* As-doped 4H-SiC (P6₃mc, 3.0×10²¹ cm⁻³, 6.25% of Si sites substituted), r2SCAN cell dimensions of the dopant-free crystal, periodic neutral dopants, k site 4-fold coordinated by C, local point group 3m, spin-orbit effects excluded: TASK on r2SCAN geometries (remark: not checked against measurements; another form is close in energy, and other methods may prefer it) electron–dopant coupling strength (RMS matrix element × cell volume, Δk = 1.18 Å⁻¹, 0.00 eV from the CB edge) 20 eV Å³
* germanium (space group Fd-3m) substitutionally doped with arsenic to 8.1×10²⁰ atoms/cm³ (1.85 atomic percent), neutral dopants in a periodic supercell, undoped r2SCAN lattice parameters, without SOC, CBM taken at L: r²SCAN (remark: not checked against measurements) electron–dopant coupling strength (RMS matrix element × cell volume, Δk = 0.64 Å⁻¹, 0.25 eV from the CB edge) 64 eV Å³
* As-doped Si₃Ge (P-4m2, 1.5×10²¹ cm⁻³, 12.5% of Ge sites substituted), ordered alloy, periodically repeated neutral dopants, lattice constants fixed at the undoped r2SCAN values, no SOC: TASK on r2SCAN geometries (remark: not checked against measurements) electron–dopant coupling strength (RMS matrix element × cell volume, Δk = 1.14 Å⁻¹, 0.20 eV from the CB edge) 72 eV Å³
* Si3Ge (P-4m2) with P on 2.08% of the Si sites (7.5×10²⁰ cm⁻³), ordered alloy, periodic array of neutral dopants, site beside 4 Si, at the undoped r2SCAN lattice, site symmetry -42m, no spin-orbit coupling: TASK on r2SCAN geometries (remark: not checked against measurements; another form is close in energy, and other methods may prefer it) electron–dopant coupling strength (RMS matrix element × cell volume, Δk = 0.57 Å⁻¹, 0.21 eV from the CB edge) 25 eV Å³
* GaN (P63mc) with Sn on 1.39% of the Ga sites (6.1×10²⁰ cm⁻³), periodic array of neutral dopants, at the undoped r2SCAN lattice, no spin-orbit coupling: LAK on r2SCAN geometries (remark: not checked against measurements) electron–dopant coupling strength (RMS matrix element × cell volume, Δk = 0.40 Å⁻¹, 0.65 eV from the CB edge) 180 eV Å³
* beta-Ga₂O₃ (C2/m) containing 1.6×10²¹ titanium atoms per cubic centimeter in place of 4.17% of its gallium atoms, periodically repeated neutral dopants, site with 6 O neighbors and point symmetry m, r2SCAN lattice constants of the pristine host, no SOC: TASK on r2SCAN geometries (remark: not checked against measurements) electron–dopant coupling strength (RMS matrix element × cell volume, Δk = 0.67 Å⁻¹, 1.21 eV from the CB edge) 64 eV Å³
* silicon (space group Fd-3m) substitutionally doped with antimony to 2.3×10²⁰ atoms/cm³ (0.463 atomic percent), without spin-orbit coupling, periodic arrangement of neutral dopant atoms, undoped bulk r2SCAN cell dimensions: TASK on r2SCAN geometries (remark: not checked against measurements) electron–dopant coupling strength (RMS matrix element × cell volume, Δk = 0.39 Å⁻¹, 0.00 eV from the CB edge) 28 eV Å³
* SnO₂ (tetragonal, P42/mnm) with 1.04% Cl occupancy of the O site (5.7×10²⁰ cm⁻³), periodic doping, neutral dopants in a C2v configuration, cell held at the pristine r2SCAN size and shape, no spin-orbit interaction: TASK on r2SCAN geometries (remark: not checked against measurements; another form is close in energy, and other methods may prefer it) electron–dopant coupling strength (RMS matrix element × cell volume, Δk = 0.57 Å⁻¹, 1.07 eV from the CB edge) 75 eV Å³